Simulation summary

Within DFT-PBEsol, CoCrP2 [P21/m] is found to have a formation energy per atom of -0.69 eV per atom.

MnFeCo5 [P2/m] was studied in DFT-PBEsol (remark: doubtful), where its formation energy per atom equals 0.03 eV per atom.

NaBC [P63/mmc] was studied in PET-MAD-S 1.6 (machine-learned potential), where its formation energy per atom equals -0.16 eV per atom.

AsSBr [P21/m] was studied in PET-OMAD-S+D3(BJ) (machine-learned potential), where its formation energy per atom equals -0.46 eV per atom.

Si4CGe3 [I-42m] was studied in DFT-HSE06 (remark: doubtful: it includes the strain energy of another functional's geometry), where its formation energy per atom equals 0.12 eV per atom.

Within optB88-vdW, MoRh8 [I4/mmm] (remark: doubtful: it includes the strain energy of another functional's geometry) is found to have a formation energy per atom of -0.13 eV per atom.

Within DFT-r2SCAN, AgAuSnS2Te [Cc] (remark: doubtful: it includes the strain energy of another functional's geometry) is found to have a formation energy per atom of -0.20 eV per atom.

TaNb3Ni4Pt4 [Pmm2] was studied in DFT-PBEsol, where its formation energy per atom equals -0.51 eV per atom.